First-principles data

compound & system & functional & remark & result \\
\hline
GaN & Sc$_\text{Ga}$–Ge$_\text{Ga}$ pair, charge state +1 & r2SCAN & such values missed their lab check & initial-state N 1s BE shift vs. pristine bulk (one atom, 1.1 Å from defect center) 0.50 eV; N 1s binding-energy shift from the defect-free crystal in the initial-state approximation (average of 2 atoms 2.5 Å from the defect center) 0.95 eV; nitrogen 1s initial-state core-level shift (CLS) in binding energy with respect to the pristine crystal, for the one atom with the lower value among 2 inequivalent types 2.6 Å from the center of the defect -0.08 eV; initial-state N 1s core-level shift (CLS, binding-energy scale) from pristine bulk for one atom in the shell 2.6 Å from the defect center, higher in value of the shell's 2 site classes -0.01 eV; initial-state N 1s BE shift vs. pristine bulk (one atom, 3.3 Å from defect center) 0.91 eV; nitrogen 1s initial-state core-level shift (CLS) in binding energy with respect to the pristine crystal, for the one atom with the lower value among 2 inequivalent types 3.5 Å from the center of the defect -0.15 eV \\
AlN & Sc$_\text{Al}$–Hf$_\text{Al}$ pair, charge state +1 & r2SCAN & such values missed their lab check & initial-state N 1s BE shift vs. pristine bulk (one atom, 1.3 Å from defect center) 0.74 eV; initial-state N 1s BE shift vs. pristine bulk (one atom, 2.0 Å from defect center) 0.57 eV; N 1s binding-energy shift from the defect-free crystal in the initial-state approximation (average of 2 atoms 2.6 Å from the defect center) 0.74 eV; N 1s binding-energy shift from the defect-free crystal in the initial-state approximation (average of 2 atoms 3.1 Å from the defect center) 0.10 eV; initial-state N 1s BE shift vs. pristine bulk (one atom, 3.5 Å from defect center) 0.87 eV; initial-state N 1s BE shift vs. pristine bulk (one atom, 4.2 Å from defect center) 0.81 eV \\